DFT results

Compound; Space group; System; Functional; Electron affinity [eV]
(100) tetragonal CsAlTe2 surface; I4/mcm, #140; 4.5 Å thick layer; DFT-PBEsol; 2.70
BaCrO4; I41/amd; (110) surface, 11.1 Å film; HSE12; 3.78
(11-20) trigonal RbGeO6I surface; P312, #149; 7.6 Å thick layer; DFT (LDA); 5.20
(100) orthorhombic MgHg2Se3 surface; Imm2, #44; 6.5 Å thick layer; EV93; 3.73
(110) orthorhombic BaZrF6 surface; Cmme, #67; 6.3 Å thick layer; BEEF-vdW; 2.08
orthorhombic ordered In0.5Ga0.5Se; Imm2, #44; ultrathin sheet, 1 layer thick; HSE06+D3; 3.82
(001) orthorhombic Ca3InN3 surface; Cmcm, #63; 7.5 Å thick layer; DFT-r2SCAN; 3.01
(100) monoclinic Bi2O2Se surface; C2/c, #15; 4.1 Å thick layer; DFT-r2SCAN; 2.62
Ga2PSb; I-42d; (110) surface, 12.3 Å film; DFT-r2SCAN; 4.02
YI3; -; La substituting for Y in a sheet, 1 in 8; vdW-DF-cx; 3.55
(110) tetragonal ordered Sc0.5In0.25Al0.25N surface; P4/mmm, #123; 4.4 Å thick layer; DFT-PBEsol; 3.39
(100) monoclinic ordered Hg0.6Zn0.4Te surface; C2, #5; 5.0 Å thick layer; DFT-r2SCAN; 3.32
HgIn4P4S; R3m; (11-20) surface, 4.2 Å film; DFT (LDA); 3.61
(010) monoclinic Ag2SiTe3 surface; Cc, #9; 13.3 Å thick layer; DFT-r2SCAN; 4.51
In2S; P31m; (10-10) surface, 5.7 Å film; DFT-HSE06; 3.34
monoclinic ordered W0.4Mo0.6S1.2Se0.8; Cm, #8; ultrathin sheet, 1 layer thick; r2SCAN+D3(BJ); 4.08